Within LDA, Al2GaInScN5 [No. 8] is found to have an effective mass of electrons of 0.32 m0.